First-principles data

| Formula | Theory | Remark | BDE at 0 K [eV] |
|---|---|---|---|
| dissociation of ZrF2(OH) into ZrF(OH) and F in the gas phase | ωB97M-V//ωB97X-D3(BJ) | not checked against measurements; a ground state's spin is unsure | 6.98 |